1. TiSiC2 in R3m, (0001) biaxial strain, ε = +1%: HISS theoretical E_g^dir 2.301 eV, elastic strain energy 3.256 meV per atom, average in-plane stress (tensile positive) 4.465 GPa
2. BaYNO in P4/mmm: PBEsol B_0 110 GPa
3. Nb2AuC in R-3m, (10-10) biaxial strain, ε = +0.5%: MACE-MPA-0 (machine-learned potential) elastic strain energy 0.510 meV per atom, average in-plane stress (tensile positive) 1.069 GPa
4. BaZrPt in P4/nmm: MACE-MPA-0 (machine-learned potential) C44 14.78 GPa, Poisson's ratio (Hill) 0.298, polycrystalline longitudinal sound velocity 2.814 km s⁻¹, polycrystalline shear wave velocity 1.509 km s⁻¹, Debye temperature from elastic constants 161.5 K
5. AgAl3 in P2/c: PET-OMat-S (machine-learned potential) ΔH_f 0.0 eV/atom
6. NaLuTe2 in P-3m1: r2SCAN m_h* (harmonic average over directions) 0.316 m0
7. thallium tantalum selenide in I-43m, keeping the Tl3TaS4 lattice: PET-OMat-S (machine-learned potential) lowest q = 0 optical phonon frequency ν_opt (minus sign if imaginary) 24.16 cm-1
8. PdPtSb2 in P-3m1: r2SCAN+rVV10 electronic density of states near the Fermi level (within about 0.4 eV) 0.456 states/eV per atom
9. Zr2Cr3Ir in R-3m, keeping the Zr2V3Ir lattice: SevenNet-l3i5 (machine-learned potential) lowest q = 0 optical phonon frequency ν_opt (minus sign if imaginary) 73.95 cm-1
10. Ba2HfOS3 in Immm: HSE06 theoretical E_g^dir 2.619 eV
11. Zr2MoAu in Fm-3m, +3% biaxial strain in the (001) plane, other dimensions held: EAM (force field) elastic strain energy 33.66 meV per atom, average in-plane stress (tensile positive) 8.361 GPa
12. LaCoAl4Ge2 in R-3m: SevenNet-l3i5 (machine-learned potential) G_Hill 29.82 GPa, Hill-averaged Young's modulus 80.20 GPa, C11 132.6 GPa, C12 70.30 GPa, C13 64.01 GPa, C33 115.2 GPa
13. full-Heusler Ba2AuSb: M08-HX theoretical band gap E_g 2.8 eV
14. TaTiN2 in P321, keeping the TaMoN2 lattice: r2SCAN+SOC electronic density of states near the Fermi level (within about 0.4 eV) 0.380 states/eV per atom
15. HfPtNiGa in P-6m2: PET-OMat-S (machine-learned potential) G_Hill 58.85 GPa, Hill-averaged Young's modulus 157.9 GPa, C11 244.8 GPa, C12 142.9 GPa, C13 110.4 GPa, C33 277.6 GPa
16. B3As2Sb in P3m1, (10-10) biaxial strain, ε = -1.5%: GLLB-SC theoretical band gap E_g 0.9 eV